## HfS2Cl2 [C2/m, No. 12]
r2SCAN+D3(BJ) results
average volume per atom: 22.8 Å3/atom

## Y6GaTe5 [C2/m, No. 12], (0 1 0)-oriented surface, slab thickness = 6.4 Å
r2SCAN results
mean nearest-neighbor separation: 2.923 Å
height difference between the highest and lowest nuclei in the film: 4.585 Å
shortest nearest-neighbor distance: 2.757 Å